Computed values

formula  symmetry  case  functional  remark  result
θ-Al2O3  C2/m  Hf on Al's site next to a vacancy of Al, charge +1, spin 3/2, on the Al site with 4 O at a mean 1.77 Å and the Al site with 4 O at a mean 1.77 Å, about Cs symmetry, nucleus: Hf with 6 O at 1.98 to 2.16 Å, part of the defect, 3.41 Å from the atom with the most spin  DD-PBE0 on HSE06 geometries  the ground state is unsure  spin density integrated over the atom's Voronoi cell -0.006 electrons
Sb_n cluster (n = 3) adsorbed on a 1T-phase SnS2 monolayer  -  most stable isomer lying flat on the surface  r2SCAN+rVV10  -  shortest Sb-Sb distance in the cluster 2.72 angstrom; shortest distance to a surface S atom 2.73 angstrom; total Bader charge of the cluster 0.63 e; Hirshfeld-partitioned net spin moment on the supported cluster 0.0 μ_B; adhesion energy relative to the free cluster frozen in its supported geometry (positive = bound) 1.08 eV
previously adsorbate-free (110) face of rutile-structure GeO2 in which 2 bromine atoms take the place of each of 0.9 oxygen atoms per nm²  -  reaction O(surface) + 2 HBr(g) → 2 Br(surface) + H2O(g), surface area of 1.07 nm² per cell  RPBE//r2SCAN+rVV10  not checked against measurements; sensitive to the slab's thickness  ΔEr averaged over coverage from 0 to this value -0.45 eV
pristine NiSi(010) in the Pnma setting with b as the smallest lattice parameter  -  N atom (bonded to 2 C and Zr; one of 2 alike) of intact adsorbed Zr(NEtMe)4, adsorbate coverage of 0.44 per nm²  r2SCAN on r2SCAN+rVV10 geometries  the thin slab distorts; the surface is metastable, as it has a lower form; partly dissociated, with a bond stretched by over 18%  atoms-in-molecules (AIM) charge on N in the ground state -1.24 e; Bader atomic charge q(N) in the core-hole final state, hole charge counted -1.19 e; screening electrons gained by the adsorbate with the core hole (Bader count, which overstates charge transfer) 0.58
amorphous gallium zinc oxide with an atomic Ga:Zn ratio of 5:1  -  O atom (bonded to 3 Ga and 1 Zn; 3.13 Å from the defect) at interstitial H (charge -1; as a hydroxyl; nearest metals Ga at 2.4 Å, Ga at 2.5 Å, Ga at 2.6 Å, Ga at 2.6 Å and Ga at 2.9 Å)  r2SCAN  such values missed their lab check; a learned potential made the glass; metals trap two of the electrons; includes a lasting rearrangement of the glass  ¹⁷O quadrupolar coupling constant C_Q 2.21 MHz; asymmetry parameter η of the electric field gradient tensor 0.50
α-cristobalite SiO2(101) surface with 4.9 single silanol groups per nm²  -  band of the antisymmetric C-H stretch of CH3 bonded to N (the lower in wavenumber of 2 such; 7 modes per cell) at the reacting site before the step O-Mo(NMe2)3* → O-MoH(NMe2)2* + MeN=CH2 (earlier: Mo(NMe2)4 binds at O-H and loses NMe2 as HNMe2), in-plane cell area of 1.6 nm²  r2SCAN+rVV10  such values missed their lab check in r2SCAN+rVV10  lowest harmonic frequency in the band 3000 1/cm; harmonic wave number of the uppermost mode in the band 3048 1/cm
monoclinic ZrO2  P21/c  Ag_i defect, at the energy minimum of the migration path  r2SCAN  a rival form or path lies close; not checked against measurements  relaxation volume in charge state +2 with the Fermi level at the valence band maximum 12.0 Å^3; relaxation volume (charge state +2, electron reservoir at the CBM) 12.3 Å^3
perovskite BaTiO3 supercell of 8 formula units with 1 Ti replaced by Ga and 1 H added interstitially  -  minimum-energy configuration among those sampled, fully optimized, P1 symmetry, a ≤ b ≤ c in pseudocubic notation  PBEsol on r2SCAN+rVV10 geometries  not checked against measurements  ⟨Z*aa⟩ of Ga 4.31 e; ⟨Z*bb⟩ of Ga 4.47 e; site-averaged BEC of Ga along c 3.81 e; ⟨Z*aa⟩ of O -3.03 e; ⟨Z*bb⟩ of O -2.86 e; site-averaged BEC of O along c -2.80 e
elementary step CH3OH* → CH3O* + H* on the Ru(0001) surface precovered by 3.1 Me-amd nm⁻²  -  1.59 nm² cell, Me-amd: N,N'-dimethylacetamidinate  RPBE//rev-vdW-DF2  -  reverse reaction barrier with respect to separately adsorbed products 0.94 eV; TS energy vs. gas-phase reactant 1.85 eV
4H-SiC  P63mc  O on C's site next to Sc on Si's site, 4H polytype, charge +1, on the C site with 4 Si at 1.88 to 1.90 Å and the Si site with 4 C at 1.88 to 1.89 Å  r2SCAN  such values missed their lab check  defect-induced change in the 2p binding energy of one silicon atom 2.3 Å from the center of the defect (initial-state model, relative to the perfect crystal) 1.46 eV; average change in silicon 2p binding energy from its perfect-crystal value for 2 atoms 2.4 Å from the defect center (initial-state approximation) 1.46 eV; C 1s BE(defective) − BE(pristine), initial state only, 2-atom mean for the lower-valued of 2 kinds of site at 2.7 Å from the defect centre -0.52 eV; C 1s BE(defective) − BE(pristine), initial state only, single atom, higher-valued of 2 kinds of site at 2.7 Å from the defect centre -0.45 eV; defect-induced change in the 1s binding energy of one carbon atom 2.8 Å from the center of the defect (initial-state model, relative to the perfect crystal) 0.98 eV; average change in carbon 1s binding energy from its perfect-crystal value for 2 atoms 3.1 Å from the defect center (initial-state approximation) 0.78 eV
AlN(0001) with 3/4 ML of F (1 ML = one per top-layer Al atom)  -  P atom (bonded to 3 H, and to Al of the surface) of intact adsorbed PH3, adsorbate coverage of 1.00 per nm²  r2SCAN ΔSCF on r2SCAN+rVV10 geometries  its lab check passed, but had no case like this; the slab has an unscreened polarization field; the slab's own field lowers the top's lines by roughly 0.55 eV against the substrate's; a bond of the surface opens  binding energy Eb of the phosphorus 2p3/2 level with respect to the vacuum level of the surface without adsorbates (calibrated to one measured line) 137.23 eV
pristine (0001) facet of β-phase Si3N4  -  C atom (bonded to O and W, and to N of the surface; one of 3 alike) of intact adsorbed W(CO)6, adsorbate coverage of 0.67 per nm²  r2SCAN+rVV10  the surface is metastable, as it has a lower form  bond length d(C-O) 1.39 angstrom; bond length d(C-W) 2.11 angstrom; length of the C-N bond to the substrate 1.40 angstrom; vertical position with respect to the top non-H surface atom prior to adsorption 0.9 angstrom